Calculated properties

With EAM (force field), we obtain for Pd3Au (No. 225) (remark: doubtful: the cell and its end members may not have kept one structure) a ΔE_mix vs. Im-3m Au and Im-3m Pd of -30.47 meV/atom.